Calculated properties

thermal ALD of MoSi2 with MoCl5 precursor followed by SiH4 co-reactant on MoSi2(10-11) (hexagonal phase, Si termination), doses: 10 Pa for 2 s then 100 Pa for 10 s, with 5 s purges
functional: a mean-field microkinetic model on RPBE//rev-vdW-DF2 (worse than guessing on published processes)
remark: this model missed its lab check; some by-products' volatility is assumed; saturation is unsure, as dense layers rebuild the surface; no growth of MoSi2; that may be false, as this functional puts deposition too far uphill
net Mo growth per cycle (200 °C): -0.012 atoms/nm²
net Si growth per cycle (200 °C): -0.026 atoms/nm²

melt-quenched amorphous InGaZnO4 (quench rate 270 K/ps), Ga atom (bonded to 4 O at 1.84 to 1.85 Å) (the higher in coupling of 2 such), no defects, quench #6
functional: r2SCAN meta-GGA
remark: such values missed their lab check; a learned potential made the glass
quadrupole coupling C_Q of ⁷¹Ga: 18.9 MHz
field-gradient asymmetry η: 0.49

reaction 2 Al(CH3)3(g) + 5 MoO2Cl2(g) → Mo(s) + 4 MoOCl2(g) + 2 AlCl(g) + 6 CO(g) + 9 H2(g)
functional: rev-vdW-DF2
remark: this method missed its lab check, putting depositions too far uphill
electronic reaction energy: 20.11 eV
reaction free energy with each gas at 1 bar (200 °C): 9.21 eV
reaction free energy with each gas at 1 bar (300 °C): 7.33 eV
reaction free energy with each gas at 1 bar (400 °C): 5.45 eV

polar orthorhombic (Pca21) HfO2 with Mg on 6.25% of the cation sites and Ta on 12.5% of the cation sites, stress-free, one quasi-random Hf26Ta4Mg2O64 cell
functional: GGA-PBEsol
remark: not checked against measurements
lattice constant a: 5.217 Å
lattice constant b: 4.992 Å
lattice constant c: 5.027 Å

rutile tin dioxide in P4_2/mnm, No. 136, vacancy on the Sn sublattice neighboring H at an interstitial site, net charge -3 e
functional: r2SCAN meta-GGA
Bader charge of O (mean over 2 atoms 3.3 Å from the defect's centre): -1.29 e
Bader charge of Sn (mean over 2 atoms 3.5 Å from the defect's centre): 2.55 e
Bader charge of O (mean over 2 atoms 3.5 Å from the defect's centre): -1.30 e
Bader charge of Sn (one atom 3.6 Å from the defect's centre): 2.54 e
Bader charge of Sn (one atom 3.9 Å from the defect's centre): 2.56 e
Bader charge of Sn (one atom 4.2 Å from the defect's centre): 2.55 e

perovskite phase of SrHfO3, single-domain (111) film, -2% epitaxial strain, P21/c phase, pseudocubic setting a ≤ b ≤ c, T = 0 K, fixed strain
functional: DFT-LDA
remark: not checked against measurements
mean static permittivity: 24.8
static permittivity normal to the film: 27.8
static permittivity along a: 25.4
static permittivity along b: 24.6
static permittivity along c: 24.6

the gas-phase reaction VO(NMe2)3 → V(O)H(NMe2)2 + MeN=CH2
functional: PBE0-D3(BJ)
remark: not checked against measurements
activation enthalpy at 298 K (one step): 216.7 kJ/mol
activation entropy at 298 K and 1 bar (one step): 1 J/(mol K)

reaction Ru(dmpd)2* + O* → Ru(dmpd)* + CH3C(CH2)CHC(CH3)CH2O* on Ru(0001), dmpd: 2,4-dimethylpentadienyl
functional: harmonic transition-state theory on optB88-vdW//rev-vdW-DF2
remark: the same calculation in rev-vdW-DF2 missed its lab check on barriers; only an estimate, as no saddle converged
log10 of the forward rate constant in s⁻¹ (200 °C, per site at unit coverages): 4.0
log10 of the forward rate constant in s⁻¹ (300 °C, per site at unit coverages): 5.8
log10 of the forward rate constant in s⁻¹ (400 °C, per site at unit coverages): 7.1
log10 of the backward rate constant in s⁻¹ (300 °C, per site at unit coverages): -11.5

reaction Zn(N(CH3)2)(C2H5)* → Zn(C2H5)* + N(CH3)2* on W(110)
functional: harmonic transition-state theory on r2SCAN+rVV10//rev-vdW-DF2
remark: the same calculation in rev-vdW-DF2 missed its lab check on barriers; no saddle, as the path falls straight to the products
log10 of the forward rate constant in s⁻¹ (200 °C): 12.6
log10 of the forward rate constant in s⁻¹ (300 °C): 12.6
log10 of the forward rate constant in s⁻¹ (400 °C): 12.6
log10 of the backward rate constant in s⁻¹ (300 °C, per site at unit coverages): 7.8
log10 of the reaction probability per collision from the gas (300 °C): 0.0

the gas-phase ion-pair formation e⁻ + B(NMe2)2 → B(NMe2)⁺ + NMe2⁻ + e⁻
functional: ωB97M-V//ωB97X-D3(BJ)
remark: not checked against measurements
thermochemical threshold energy at 0 K: 11.12 eV

titanium nitride, Ti-site Zn neighboring a vacancy on the Ti sublattice, ground-state configuration along the migration path
functional: r2SCAN meta-GGA
remark: a rival form or path lies close; not checked against measurements
relaxation volume: -2.4 Å³

free-standing (211) slab of antipolar orthorhombic (Pbca) ZrO2 with 5 cation layers, indices based on a 10.1 × 5.3 × 5.1 Å unit cell, -1.5% in-plane biaxial strain, no adsorbates
functional: r2SCAN+rVV10
remark: not checked against measurements
effective coordination number in cation layer 1 (counted from the surface, mean of both faces): 5.7
effective coordination number in cation layer 2 (counted from the surface, mean of both faces): 6.8
effective coordination number in cation layer 3 (counted from the surface, mean of both faces): 6.8

YNi4As2 in P4_2/mnm, No. 136, r2SCAN lattice parameters and atomic positions
functional: PBEsol + Boltzmann transport with a constant mean free path
remark: the same calculation in r2SCAN missed its lab check; a component's sign depends on the scattering that is assumed
ordinary weak-field Hall coefficient at 295 K (negative if electron-like) (field along a): -0.310 ×10⁻¹⁰ m³/C
ordinary weak-field Hall coefficient at 295 K (negative if electron-like) (field along c): 3.94 ×10⁻¹⁰ m³/C
ordinary weak-field Hall coefficient at 295 K (negative if electron-like) (averaged over directions): 1.11 ×10⁻¹⁰ m³/C

surface reaction CH3N(CH3)CHC(CH2)O* → CH3N(CH2)CHC(CH2)O* + H* on the Ni-terminated δ-Ni2Si(100) surface (axes b < a < c)
functional: r2SCAN+rVV10//rev-vdW-DF2
remark: the same calculation in rev-vdW-DF2 missed its lab check
activation barrier from the adsorbed reactant: 0.99 eV

Al(CH3)3Br* + TiBr3* -> Al(CH3)2Br* + Ti(CH3)Br3* on γ-TiAl(110) with Al termination
functional: r2SCAN+rVV10//rev-vdW-DF2
remark: this method puts whole depositions too far uphill; the energy of spin polarization is rev-vdW-DF2's; the slab's lower magnetic state isn't used
reaction energy (each species adsorbed separately): -1.00 eV

aqueous conversion of [Ti(C2H7O7P2)(OH)(H2O)3]²⁺ (octahedral, singlet, ligand bound by 2 phosphoryl O, protonated at alcohol O and phosphoryl O ×3) to [Ti(C2H8O7P2)(OH)2(H2O)3]²⁺ (octahedral, singlet, ligand bound by 1 phosphoryl O, protonated at alcohol O and phosphoryl O ×4), balanced by liquid water; ligand, in any protonation state: 1-hydroxyethane-1,1-diphosphonate
functional: ωB97M-V/SMD//B3LYP-D4 with no outer waters
remark: not checked against measurements
standard Gibbs energy change at 25 °C: 22.7 kJ/mol

zinc-blende InP in F-43m, C on P's site
functional: HSE06 hybrid DFT
remark: not checked against measurements
highest stable charge: 0.00 e
lowest stable charge: -1 e

the gas-phase dissociation B2Cl4⁺ → BCl2BCl⁺ + Cl, parent molecule: diboron tetrachloride
functional: ωB97M-V//ωB97X-D3(BJ)
remark: not checked against measurements
dissociation energy at 0 K: 2.33 eV

SrAl2Si2 in P-3m1, No. 164, r2SCAN lattice parameters and atomic positions
functional: HSE06 + Boltzmann transport with a constant mean free path
remark: not checked against measurements; its Fermi surface is small, so slight doping could change this greatly
transverse orbital magnetoresistance Δρ/ρ (averaged over three axes, with field times mean free path at 100 T nm): 6.2 %
transverse orbital magnetoresistance Δρ/ρ (averaged over three axes, with field times mean free path at 1000 T nm): 260 %
longitudinal orbital magnetoresistance Δρ/ρ (averaged over three axes, with field times mean free path at 100 T nm): 1.8 %
longitudinal orbital magnetoresistance Δρ/ρ (averaged over three axes, with field times mean free path at 1000 T nm): 19 %

α-quartz silica, Si-site As neighboring a vacancy on the Si sublattice, charge 0, spin 1/2, about C1 symmetry, nucleus: Si with 4 O at 1.61 to 1.62 Å, 3.12 Å from the atom with the most spin
functional: HSE06 hybrid DFT
remark: the isotropic part lacks core polarization
principal ²⁹Si hyperfine value (smallest in size): 0.47 MHz
principal ²⁹Si hyperfine value (middle in size): 0.48 MHz
principal ²⁹Si hyperfine value (largest in size): -0.77 MHz

Nb grown pseudomorphically on the clean ZrN(100) surface, 1 ML film
functional: r2SCAN+rVV10
work function: 4.00 eV
shortest distance from the first layer to substrate N: 2.10 Å
Bader charge per atom of the first layer: 0.12 e
magnitude of the top layer's Hirshfeld spin moment per atom: 0.53 μB
top layer's d-band centre relative to the Fermi level: 0.57 eV

hydroxylated monoclinic HfO2(-111), with 2.3 terminal OH and 2.3 bridging OH per nm², band of the O-H stretch of hydrogen-bonded OH bonded to two Hf (the lower in wavenumber of 2 such; one mode per cell) at the reacting site before the step (O)2HfCl2* + H2O → (O)2HfCl(OH)* + HCl (earlier: HfCl4 binds at O-H and loses Cl as HCl, then the grafted group loses Cl as HCl to another O-H), 1.3 nm² cell
functional: GGA-PBEsol
remark: not checked against measurements; rough, from few k-points
infrared intensity (per cell, summed over both in-plane directions): 2600 km/mol

gas-phase dissociation mmp⁻ → CH3OCH2C(O)CH3 + CH3⁻, parent molecule: 1-methoxy-2-methyl-2-propoxyl radical
functional: ωB97M-V//ωB97X-D3(BJ)
remark: not checked against measurements
dissociation energy at 0 K: 2.11 eV

Ni2Al3 (02-21) in P-3m1, No. 164, outer planes as cut: Al2/Al/Ni/Ni at depths of 0.0/0.1/0.8/0.9 Å, axes: 4.0 × 4.0 × 4.9 Å
functional: optB88-vdW//rev-vdW-DF2
remark: not checked against measurements
surface energy (at mid-range chemical potentials): 1.82 J/m²